formula  symmetry  theory  shear modulus [GPa]  Young's modulus [GPa]  Poisson ratio  density [g/cm³]  hydrostatic bulk modulus [GPa]  universal anisotropy index
Ir5Ga4Al  P4/mmm  r2SCAN  53.5  149  0.40  15.3  240  8.5
Mg-Cu-Ga compound Mg₂Cu₂Ga  Immm  r2SCAN  39.9  103  0.29  5.07  77.4  0.75
Ag-Au-Zn compound Ag₂Au₆Zn₃  C2/m  r2SCAN  21.7  61.7  0.42  14.6  130  8.4
Fe-Pd compound Fe₂Pd₃  I4/mmm  r2SCAN  66.0  176  0.34  10.3  178  0.83
Pd₇Ge₂Bi  I4/mmm  r2SCAN  41.8  115  0.37  10.9  146  0.47
Ca₉Y₃Co₄O₂₄ (calcium yttrium cobalt oxide)  P1  r²SCAN+U  59.7  153  0.28  4.16  112  0.28
Ba-Cu-Sn compound BaCu₉Sn₄  I4/mcm  r2SCAN  56.0  141  0.26  8.36  99.5  0.07
CsCu₂BrCl₂  P2₁/m  r²SCAN+rVV10  8.9  23.4  0.31  4.46  20.5  0.86
SrAg₂RhF₈ (strontium silver rhodium fluoride)  P2/m  r2SCAN  20.0  53.7  0.34  5.44  52.2  0.62
Zr-Ru-Ga compound ZrRuGa₅  P4/mmm  r2SCAN  54.9  143  0.30  7.61  119  0.37
In₃BiTe (indium bismuth telluride)  P2₁/m  r²SCAN+rVV10  15.7  38.4  0.22  7.10  22.6  0.44
La-Sc-Mg compound La₄ScMg₅  P4/mmm  r2SCAN  20.6  52.0  0.26  4.03  36.3  3.5
Co-Ga compound CoGa₄  R-3m  r2SCAN  44.6  112  0.26  6.78  77.9  1.2
Zr-Zn compound Zr₂Zn  Cmcm  r2SCAN  37.6  100  0.33  6.86  99.8  1.2
CaAg3  R-3m  r2SCAN  23.2  62.7  0.35  7.09  68.6  0.32
Mg₂AlO₂(BO₃)  Pbam  r2SCAN  102  259  0.26  3.44  181  1.1